Compound; Symmetry; Method; Remark; Bulk modulus [GPa]
Fe₂MnNi; P4mm, No. 99; GGA-PBEsol; doubtful; 141